Formula, Symmetry, System, Method, Strain energy [meV per atom], Applied uniaxial stress (σ > 0 for tension) [GPa]
Ga1 In3 P3 Sb1, No. 8, -1.5% uniaxial strain along [010], PET-OMAD-S (machine-learned potential), 1.165, -0.967